Computed values

crystal & system & theory & remark & shortest C–Ir bond length between adsorbate and surface [Å] & longest intra-adsorbate C-H bond length [Å] & r(C–C) within the adsorbate [Å] \\
\hline
C₂H₅ on Cl-precovered Ir(111) (7.8 Cl/nm²) & surface cell area 1.03 nm² & rev-vdW-DF2 & the layer rearranges into a higher form than its reference, and a lower one may exist; the search may have missed a lower arrangement of the layer & 2.17 & 1.11 & 1.51 \\